First-principles data

With DD-PBE0, we obtain for interstitial H in amorphous SnO2 (156-atom sample no. 6) (remark: a learned potential made the glass; not checked against measurements) a transition level below conduction band (+1/-1, between each charge's most stable site, counting only the hydride at -1) of -0.87 eV and a transition level below conduction band (+1/-1, between each charge's most stable site) of -0.22 eV.